{"formula": "monoclinic SrLaGaSnO₆", "sg": "No. 4", "xc": "r2SCAN meta-GGA", "energy of formation [eV/atom]": -2.71}